We ran r²SCAN+D4 on Br3 H1 Si1 in P6₃ and found that its calculated direct band gap is 5.27 eV.
We ran HSE on Pt2 Rb3 S10 Sc3 in Cm and found that its calculated direct band gap is 2.48 eV.